DFT results

ZrNb5 (#10), +1.5% uniaxial strain along [010], other dimensions held by r2SCAN => calculated bandgap 0.0 eV
anatase titanium dioxide by r²SCAN0 => calculated bandgap 4.8 eV; vs experiment: band gap 3.2 eV (anatase, bulk)
Y3ScIn2N6 (#47), +2% biaxial strain in the (001) plane by HSE06 => calculated bandgap 1.2 eV
InGaAlAs3 (#8) by PBE0@PBE => calculated bandgap 1.9 eV
NaLaPb2O6 (#38) by PBE => calculated bandgap 0.0 eV
cubic perovskite cesium tin fluoride by PBE => calculated bandgap 1.1 eV
NaLiSn4O6 (#164), on the lattice of NaLiTi4O6 by r2SCAN => calculated bandgap 0.0 eV
PdAu2Bi (#156), at 8 GPa by PBE => calculated bandgap 0.0 eV
Si4GeC3 (P-43m), +1% uniaxial strain along [111] by PBE => calculated bandgap 0.0 eV
CuAlCr2Se6 (#146) by HSE06 => calculated bandgap 0.0 eV
In2Ga2AlP5 (#22) by HSE06 => calculated bandgap 2.2 eV
MoRuSi (#216), on the lattice of MoCoSi by optB88-vdW => calculated bandgap 0.0 eV
Ga4SbAs3 (P-43m), on the lattice of In4SbAs3 by AM05 => calculated bandgap 0.0 eV; vs experiment: GaAs0.75Sb0.25 (alloy, F-43m): band gap 1.08 eV (film, 300 K, photoemission)
Cs2SnBr3I3 (#42), +4.5% shear strain between [001] and [010] by MS2 => calculated bandgap 0.7 eV; vs experiment: unstrained Cs2SnBr3I3 (cubic, Fm-3m): band gap 1.43 eV
AlNbO4 (aluminum niobate) (#14) by HSE06@PBE => calculated bandgap 3.6 eV
InVP2Br2 (Pm) by r2SCAN => calculated bandgap 0.2 eV
PtS (P42/mmc) by HSE06 => calculated bandgap 1.7 eV; vs experiment: optical gap 0.8 eV (298 K)
In2GaAs3 (P63mc), +0.5% biaxial strain in the (0001) plane by PBE => calculated bandgap 0.0 eV
PbMg2N2 (P-3m1), on the lattice of CaMg2N2 by HSE06 (remark: doubtful: the step to a band edge, which was taken from another method's bands, may not hold here) => calculated bandgap 0.6 eV
SiSe2 (silicon diselenide) (#152) by PBE => calculated bandgap 1.7 eV; vs experiment: SiSe2 (phase not stated): band gap 2.4 eV
MgHgS2 (P-4m2), -1.2% biaxial strain in the (001) plane by GW (G0W0 from PBE) => calculated bandgap 2.0 eV
Sn3GeO8 (#47) by PBE0@PBE => calculated bandgap 2.9 eV
In6WO12 (#148) by rev-vdW-DF2 => calculated bandgap 2.0 eV
Pb2HfTiO6 (#87), +1.6% biaxial strain in the (001) plane, other dimensions held by HSE06 => calculated bandgap 3.5 eV